With DFT-r2SCAN, we obtain for Li2BeSiS4 in #112 a B0 of 57 GPa. With DFT-r2SCAN, we obtain for WRu in #123 a B0 of 326 GPa. With r2SCAN+rVV10, we obtain for Mg3GeSbN5 in #4 a B0 of 140 GPa. Calculations on Na3VMn6Ga2As8 in #164 with DFT-r2SCAN yield a B0 of 48 GPa. Calculations on OsMo2Te4 in #2 with r2SCAN+rVV10 yield a B0 of 48 GPa. Calculations on AlTi2Nb2N5 in #139 with DFT-r2SCAN yield a B0 of 299 GPa. Calculations on Mn2PdO6 in #60 with r2SCAN+U yield a B0 of 224 GPa. Calculations on Os4AlSi3 in #123 with DFT-PBEsol yield a B0 of 292 GPa. Calculations on Cs4Pr2Se3S4 in #3 with DFT-r2SCAN yield a B0 of 30 GPa. Calculations on Li3Hf3Ta2Co5Ge5 in #5 with r2SCAN+rVV10 yield a B0 of 170 GPa. Calculations on Cs2PbGe in #5 with r2SCAN+rVV10 yield a B0 of 13 GPa. With DFT-r2SCAN, we obtain for CsKHfO3 in #62 a B0 of 51 GPa. With DFT-r2SCAN, we obtain for BaW6Br11Cl3 in R3 a B0 of 8 GPa. Calculations on In4C6Te5 in #160 with r2SCAN+rVV10 yield a B0 of 47 GPa. With r2SCAN+rVV10, we obtain for MgGa2As2S4 in #166 a B0 of 35 GPa. Calculations on Ag3Cd3In in #40 with DFT-PBEsol yield a B0 of 84 GPa. With DFT-PBEsol, we obtain for MgNi2Si in #225 a B0 of 159 GPa. Calculations on AgHgInSe3 in #20 with r2SCAN+rVV10 yield a B0 of 39 GPa. With r2SCAN+rVV10, we obtain for Tl3AlSi2Te6 in P-31c a B0 of 32 GPa. With DFT-r2SCAN, we obtain for Al2SeO6 in #58 a B0 of 178 GPa. With DFT-r2SCAN, we obtain for Mn2Be6SnAs6 in #162 a B0 of 79 GPa. Calculations on MoAlSi in #151 with DFT-PBEsol yield a B0 of 189 GPa. With DFT-r2SCAN, we obtain for V2Ga5 in #127 a B0 of 107 GPa. With r2SCAN+rVV10, we obtain for SeO2 in P21 a B0 of 23 GPa.